## one niobium atom replacing a host atom in the outermost atomic plane of the stepped (211) face of iridium
rev-vdW-DF2 results
remark: this method missed its lab check on pure metals
substitution energy (Nb taken from solid Nb, Ir returned to solid Ir): -1.76 eV
segregation energy (from the like site 4.6 Å deep, negative if this site is favored): 0.09 eV

## reaction MoCp(CO)2(NO)* → Mo(cyclo[CCHCHCHCH])(CO)2(NO)* + H* on Mo(111)
rev-vdW-DF2 results
remark: this method missed its lab check; an adsorbate's ring lies on the surface, and has nearly left its metal; the barrier may be too low, as DFT didn't follow the whole path; it probably has a faster way to split
activation barrier from the adsorbed reactant: 1.01 eV